Calculations on orthorhombic AgHg₂Te₂I (space group Imm2) with r²SCAN+rVV10 yield a volume of 34.8 Å³/atom.